rev-vdW-DF2 run on Bi₂Te₂S (P6₃mc) finished: enthalpy of formation = -0.3 eV per atom
r²SCAN run on InSiAsO₆ (P312) finished: enthalpy of formation = -2.1 eV per atom
B3LYP run on TiBeCd₇Si₇As₁₂P₄ (P1) finished: enthalpy of formation = -0.2 eV per atom
r²SCAN run on magnesium vanadium oxide Mg₂VO₃ (Immm) finished: enthalpy of formation = -2.7 eV per atom
r²SCAN run on Nd16O25 (R3) finished: enthalpy of formation = -3.5 eV per atom
r²SCAN run on B₃S₄Br (P3₁21) finished: enthalpy of formation = -0.5 eV per atom
HSE06 run on Sr₃(CN₂)₂Te (Pnnm) finished: enthalpy of formation = -1.0 eV per atom
r2SCAN+rVV10 run on K-Ru-Ga-Al compound KRu₄Ga₂Al₃ (P4/nmm) finished: enthalpy of formation = -0.4 eV per atom
r²SCAN run on CsNaTeOF₆ (Cmc2₁) finished: enthalpy of formation = -2.4 eV per atom
r²SCAN run on LiMgBeAl₂PTe₄ (P2₁) finished: enthalpy of formation = -0.7 eV per atom
r²SCAN run on barium iron scandium sulfide BaFe₈Sc₁₅S₃₂ (R-3m) finished: enthalpy of formation = -1.7 eV per atom
r²SCAN run on CePmN2 (R-3m) finished: enthalpy of formation = -1.7 eV per atom